First-principles data

AgNCS (space group P21/m)
functional: HSE06+D3(BJ)
highest zone-centre vibration of the computed cell: 2192 cm⁻¹

AlPd$_{3}$ (space group #166)
functional: MACE-MPA-0 (machine-learned potential)
highest zone-centre vibration of the computed cell: 223.0 cm⁻¹

MnFeAl$_{3}$ (space group #63)
functional: DFT-r2SCAN
remark: doubtful
highest zone-centre vibration of the computed cell: 368.0 cm⁻¹

SnO$_{2}$ (space group #137)
functional: DFT-PBEsol
highest zone-centre vibration of the computed cell: 703.2 cm⁻¹

Cs$_{2}$AcLaSe$_{3}$S (space group #6)
functional: DFT-HSE06
highest zone-centre vibration of the computed cell: 198.6 cm⁻¹
energy of mixing from Cs2AcLaS4 and Cs2AcLaSe4 in the P2/m structure: 5.382 meV/atom

BeF2 (space group I-42d)
functional: DFT-HSE06
highest zone-centre vibration of the computed cell: 811.0 cm⁻¹

ordered Hf$_{1.75}$Zr$_{0.25}$Al (space group #8)
functional: PET-OMat-S (machine-learned potential)
highest zone-centre vibration of the computed cell: 298.9 cm⁻¹
energy of mixing from Zr2Al and Hf2Al in the P-62m structure: 3.095 meV/atom

Al$_{2}$GaSbAs$_{2}$ (space group #1)
functional: DFT-HSE06
highest zone-centre vibration of the computed cell: 356.8 cm⁻¹
energy of mixing from Al2GaSb3 and Al2GaAs3 in the R3 structure: 19.10 meV/atom

CsRbLi$_{2}$Zn$_{2}$O$_{4}$ (space group #21)
functional: r2SCAN+D3(BJ)-ATM
highest zone-centre vibration of the computed cell: 567.7 cm⁻¹
energy of mixing from RbLiZnO2 and CsLiZnO2 in the I-4m2 structure: 1.729 meV/atom

W$_{3}$Ta (space group #166), using the W$_{3}$Fe cell parameters
functional: PET-OMat-S (machine-learned potential)
highest zone-centre vibration of the computed cell: 236.5 cm⁻¹

Nb2AgCl12 (space group P-1)
functional: HSE06+D3(BJ)
highest zone-centre vibration of the computed cell: 425.4 cm⁻¹

cubic perovskite KTaO$_{3}$
functional: DFT-r2SCAN
highest zone-centre vibration of the computed cell: 929.3 cm⁻¹

ordered Mg$_{0.5}$Hg$_{0.5}$Te (space group #115)
functional: SG4
highest zone-centre vibration of the computed cell: 253.6 cm⁻¹
energy of mixing from HgTe and MgTe in the F-43m structure: 13.86 meV/atom

Ni3Sb (space group Pm-3m)
functional: PET-OMat-S (machine-learned potential)
highest zone-centre vibration of the computed cell: 243.6 cm⁻¹

Hg₄STeSe₂ (space group Cm)
functional: PET-OMat-S+D3(BJ) (machine-learned potential)
highest zone-centre vibration of the computed cell: 249.6 cm⁻¹
energy of mixing from Hg4SSe3 and Hg4STe3 in the Cm structure: 5.066 meV/atom

BeAu$_{2}$SiSe$_{4}$ (space group #121)
functional: DFT-PBEsol
highest zone-centre vibration of the computed cell: 495.0 cm⁻¹